Calculated properties

| Formula | Space group | Method | Remark | Pugh's ductility index (B/G) | Longitudinal speed of sound [km/s] | Transverse sound velocity [km/s] | Mean sound velocity v_m [km/s] | Θ_D [K] | Minimum phonon thermal conductivity [W/(m K)] |
|---|---|---|---|---|---|---|---|---|---|
| monoclinic Ni-Pt-Ga compound NiPtGa6 | C2/m | r²SCAN | metallic, and in good metals electrons carry most of the heat | 3.00 | 3.81 | 1.83 | 2.06 | 239 | 0.63 |
| tetragonal scandium silicide (Sc5Si3) | I4/mcm | r²SCAN | metallic, and in good metals electrons carry most of the heat | 1.77 | 6.82 | 3.87 | 4.30 | 478 | 1.1 |
| tetragonal barium palladium silicide (BaPd4Si4) | I4/m | r²SCAN | metallic, and in good metals electrons carry most of the heat | 2.80 | 5.00 | 2.46 | 2.76 | 312 | 0.79 |
| monoclinic AlLiP2S6 | C2/c | r2SCAN+rVV10 | - | 1.46 | 4.65 | 2.78 | 3.08 | 335 | 0.76 |
| tetragonal Ru3FeLa4As4O4 | P-42m | r²SCAN | metallic, and in good metals electrons carry most of the heat | 1.96 | 4.80 | 2.65 | 2.95 | 334 | 0.81 |
| hexagonal manganese indium oxide (MnInO3) | P6_3/mmc | r2SCAN+U | - | 2.70 | 6.73 | 3.35 | 3.76 | 494 | 1.5 |
| monoclinic CsMoO8P2 | P2_1/c | r2SCAN+U | - | 1.68 | 4.27 | 2.46 | 2.73 | 326 | 0.82 |
| monoclinic potassium arsenide (KAs2) | C2/m | r2SCAN+rVV10 | - | 1.90 | 3.53 | 1.96 | 2.19 | 213 | 0.45 |
| trigonal bismuth rhodium titanium oxide (BiRhTiO6) | P312 | r²SCAN | metallic, and in good metals electrons carry most of the heat | 1.47 | 5.41 | 3.23 | 3.58 | 469 | 1.3 |
| orthorhombic Sc-Rh compound Sc3Rh5 | Cmmm | r²SCAN | metallic, and in good metals electrons carry most of the heat | 2.75 | 5.40 | 2.67 | 3.00 | 357 | 0.96 |
| orthorhombic Co-Ga-Al compound CoGa2Al | Cmcm | r²SCAN | metallic, and in good metals electrons carry most of the heat | 2.00 | 5.41 | 2.96 | 3.30 | 409 | 1.1 |
| monoclinic C36H42Cr | C2 | r2SCAN+rVV10 | - | 1.89 | 3.68 | 2.05 | 2.28 | 334 | 1.0 |
| cubic Mn-Fe-Co compound Mn2FeCo | F-43m | r²SCAN | metallic, and in good metals electrons carry most of the heat | 2.21 | 5.14 | 2.73 | 3.05 | 391 | 1.1 |
| Ca5Ag4Al | P4/mmm | r²SCAN | metallic, and in good metals electrons carry most of the heat | 2.06 | 3.91 | 2.12 | 2.37 | 241 | 0.53 |
| tetragonal aluminum telluride (Al2Te5) | I4/m | r2SCAN+rVV10 | - | 1.13 | 3.14 | 2.00 | 2.20 | 207 | 0.40 |
| tetragonal Ca-Ag-Al-Sn compound Ca2Ag3Al4Sn | P-4m2 | r²SCAN | metallic, and in good metals electrons carry most of the heat | 2.45 | 4.59 | 2.36 | 2.64 | 283 | 0.67 |